Computed values

- C_Si near the 4H-SiC(11̄00)/SiO₂ interface, 5.8 Å deep in the a-SiO₂ layer measured from interface 1, bonded to 4 O: HISS (remark: one site in one model; includes a wider rearrangement of the stack; not converged with the cell's size; its depth differs with its charge; the same calculation in HSE06 missed its lab check) (+1/0) charge transition level above the VBM of 4H-SiC 0.52 eV
- MgZn3Se4 (P-43m), Bi on Mg's site, an ordered alloy: r2SCAN meta-GGA N_unpaired (q = +1) 0.0, N_unpaired (q = 0) 1
- monolayer PtS2 on a polar monolayer of α-In2Se3-type Al2Te3, 2×2 on √3×√3 cells, rotated by 30°, the polar layer strained to fit, the polar layer's dipole away from PtS2, which lies on its sixfold side: rev-vdW-DF2 (remark: not checked against measurements) theoretical bandgap energy 0.8 eV
- the reaction CoCp(CO)2* → Co(cyclo[CCHCHCHCH])(CO)2* + H* on Si-terminated CoSi2(111) precovered with 8.1 Cl per nm², 1.49 nm² cell: RPBE//rev-vdW-DF2 (remark: the surface itself rearranges; the layer rearranges into a higher form than its reference, and a lower one may exist; it binds differently on the clean surface) ΔΔE_TS (covered − clean, each vs. gas phase) 2.94 eV
- BP (F-43m) with S on 3.12% of the P sites (1.3×10²¹ cm⁻³), periodic array of neutral dopants, at the undoped r2SCAN lattice, no spin-orbit coupling: LAK on r2SCAN geometries (remark: not checked against measurements) electron–dopant coupling strength (RMS matrix element × cell volume, Δk = 0.69 Å⁻¹, 0.04 eV from the CB edge) 9 eV Å³
- substitutional Ga on an Hf site near the amorphous HfO₂/amorphous In₃GaZn₂O₈ interface, 2.0 Å deep in the a-HfO₂ layer measured from interface 2, bonded to 7 O: TASK (remark: one site in one model; shallow levels aren't counted) thermodynamically stable charge state with E_F at the valence band maximum of amorphous In₃GaZn₂O₈ 1 e, thermodynamically stable charge state for E_F at the a-In₃GaZn₂O₈ CBM -1 e
- a shorted capacitor of wurtzite AlN (0001) between O-ended IrO2(101) electrodes, 8 cation planes thick, rutile IrO2 strained to fit the film, single domain, polarized from bottom to top, with one N vacancy in the outermost layer at the top interface, one per 50 Å², neutral cell: r2SCAN+rVV10 (remark: not checked against measurements; an electrode reconstructed) vacancy–O NN distance in the optimized structure 2.55 Å, vacancy–N NN distance in the optimized structure 2.94 Å, vacancy–Ir NN distance in the optimized structure 2.77 Å, vacancy–Al NN distance in the optimized structure 1.86 Å
- In₂O₃ glass, reaction In-O + H2S → In-SH + H-O of one molecule with one In-O bond, one representative bond, d(In–O) = 2.14 Å, forming ∠In–O–In = 100° and 118°, attacked In bound to 6 O, leaving O to 3 In: r2SCAN+rVV10 (remark: this method missed its lab check on reaction energies; a learned potential made the glass; other bonds change too; the search is unsure in glasses with a metal; the molecule falls apart with no barrier; the attacked bond doesn't fully break) ΔG_r (T = 25 °C, p_i = 1 bar for every gas) 3.17 eV, ΔG_r (T = 400 °C, p_i = 1 bar for every gas) 3.86 eV, ΔG_r (T = 900 °C, p_i = 1 bar for every gas) 4.73 eV
- clean Ge(001)-2x1, reaction Bi (second layer) + Ge (top layer) → Bi (top layer) + Ge (second layer) (direct exchange between the top two layers; the two bonded atoms swap places directly, with no adatom or vacancy to help), A = 2.56 nm² per surface cell: transition-state theory on rev-vdW-DF2//r2SCAN+rVV10 (remark: not checked against measurements; its electronic state is in doubt; may be too high, as neighbouring dimers tilt alike at a saddle) log10 of the rate constant in s⁻¹ at 300 °C 8.0, log10 of the rate constant in s⁻¹ at 400 °C 8.7, log10 of the rate constant in s⁻¹ at 500 °C 9.3
- layered hexagonal (held flat) AlN with As on 4.17% of the anion sites, stress-free, Al48N46As2 cell: r2SCAN+rVV10 average QTAIM atomic charge of Al 2.52 e, average QTAIM atomic charge of N -2.52 e, average QTAIM atomic charge of As -2.35 e
- zircon-type HfSiO₄, N–Al complex (N_O–Al_Si), charge +1, spin 1/2, about C1 symmetry, nucleus: Hf with 7 O at 2.01 to 2.43 Å and 1 N at 2.15 Å, 2.15 Å from the atom with the most spin: DD-PBE0 on HSE06 geometries (remark: this charge is never the stable one) atomic spin population (Voronoi partitioning) -0.007 electrons
- pristine surface of amorphous Al₂O₃, surface Al atom (bonded to 3 O, and to C of the adsorbate; level with the adsorbate-free surface's top heavy atom) beside reacted SiMe3(NMe2) (split into C4H12NSi (on Al and O) and CH3 (on Al)), areal coverage of 0.90 per square nanometer: r2SCAN ΔSCF on r2SCAN+rVV10 geometries (remark: its lab check passed, but had no case like this; one small patch, and a learned potential made the glass; its calibration, in a metal, may not carry over; other products may be lower) Al 2p3/2 binding energy (referenced to the vacuum level of the adsorbate-free surface, calibrated to one measured line) 78.97 eV
- Y-V co-doped m-Hf₀.₅Zr₀.₅O₂ (P21/c), 9.38 cat% Y and 9.38 cat% V, cell and ions relaxed to zero stress, single Hf₁₃Zr₁₃Y₃V₃O₆₄ SQS cell: DFT-LDA (remark: not checked against measurements) mean electronic dielectric constant 5.50
- W/o-Hf₀.₅Zr₀.₅O₂/W stack in short circuit ((001)-oriented Pca2_1 film, (110)-oriented metal), t = 8 cation layers, ordered alloy, bcc W strained to film, monodomain, abrupt interfaces, P = 0 for cubic fluorite, +1/6 O per outermost cation at top interface, P down (away from top): PBEsol on r2SCAN+rVV10 geometries (remark: not checked against measurements) out-of-plane electric field E_z inside the film (negative if antiparallel to P) 2.4 MV/cm
- an extra Ti atom in amorphous HfSiO4, charge 0, mean over cells: r2SCAN meta-GGA (remark: a learned potential made the glass; charge or spin leaves the guest in some cells) Ti Bader charge, transition-state configuration of migration 1.46 e, total magnetic moment at the transition state of migration 2 μ_B, Ti nearest-neighbor distance at the top of the migration barrier 2.08 Å, strain energy of the amorphous host at the migration saddle point 6.08 eV
- rhombohedral perovskite AlLaO₃, Mn at an interstitial site (Mnᵢ), in the lowest-energy configuration along its migration path: HSE06 hybrid DFT (remark: rough, as the host's stress is far from linear; a rival form or path lies close; not checked against measurements) relaxation volume in charge state 0 13.1 Å^3